Calculated properties

Calculations on the reaction O-[C3H9Si]* + MoO2Cl2 → O-MoOCl2(O[C3H9Si])* at a full inhibitor layer of (dimethylamino)trimethylsilane (bound by SiMe3(NMe2) + H* → SiC3H9* + C2H7N; 2.5 per nm²) on amorphous HfO2 with 6.7 OH per 100 Å² of surface (in-plane cell area 1.19 nm²) with r2SCAN+rVV10 (remark: an unconfirmed saddle; one patch of a glass that a learned potential made) yield a smaller reactive Si-O separation at the transition state of 1.82 Å, a transition-state Si-O distance of the reacting pairs, longer of the two of 2.05 Å and a d(Mo–O) of the reacting pair at the TS of 2.23 Å.